Simulation summary

monoclinic MgSbSe2I in C2/m | PBEsol (remark: without LO-TO splitting) | highest zone-center phonon frequency: 273 cm⁻¹
tetragonal PdTl2Br2Cl4 in I4/mmm, Al substitutional on Tl (AlTl), 1 out of 8 | HSE06 (remark: doubtful) | calculated widest gap near the Fermi level: 0.965 eV
monoclinic SrP2 in P21/c, Te substitutional on P (TeP) (site 2 of 3), 1 out of 24 | r2SCAN | lattice constant a: 6.188 Å | lattice constant b: 12.01 Å | lattice constant c: 7.638 Å | mean distance from the doped site to its 2 nearest neighbours: 2.810 Å | change in volume per atom: 2.140 %
orthorhombic MgHg2Te3 in Imm2 | GW (G₀W₀@PBE) | calculated widest gap near the Fermi level: 0.599 eV | calculated gap between filled and empty levels: 0.599 eV
orthorhombic In2STe2(100) slab in Imm2, t_film = 4.4 Å | rev-vdW-DF2 (remark: doubtful: it includes the strain energy of another functional's geometry) | surface energy: 0.4 J/m²
monoclinic TlInSe(100) slab in C2/m, t_film = 16.2 Å | r2SCAN | mean distance to the nearest neighbour: 2.949 Å | distance between the film's outermost nuclei: 14.35 Å | shortest distance between two atoms: 2.836 Å
tetragonal RhPt2CuNi4 in I4/mmm | r2SCAN+rVV10 | density of states within about 0.4 eV of the Fermi level: 1.071 states/eV per atom | spin polarisation near the Fermi level: -47.99 % | largest spin moment on one atom: 0.837 μB | energy of mixing from RhPt2Cu5 and RhPt2Ni5 in the I4/mmm structure: 6.923 meV/atom
SrCo3B2 in P6/mmm, neutral Sr vacancy, 36-atom cell | r2SCAN | density of states within about 0.4 eV of the Fermi level: 0.426 states/eV per atom
Y2RhNiAl, film with its surfaces parallel to the (100) planes, roughly 8 angstroms thick, using the ordered phase's crystallographic axes, outermost aluminum atoms replaced by indium | PBEsol | work function: 3.7 eV
cubic GdNi2 in Fd-3m | PBEsol+SOC | density of states within about 0.4 eV of the Fermi level: 0.716 states/eV per atom | largest spin moment on one atom: 6.755 μB | largest orbital moment on one atom, in size: 0.042 μB
monoclinic Cu2HgGeSSe3(010) slab in Cm, t_film = 8.0 Å | PBEsol | calculated smallest direct gap: 0.973 eV
alpha-HgS, Hf substitutional on Hg (HfHg), 1 out of 12 | DSH | calculated widest gap near the Fermi level: 0.374 eV | calculated gap between filled and empty levels: 0.259 eV [experiment: undoped HgS (cinnabar (alpha), P3121): band gap 2.1 eV (direct)]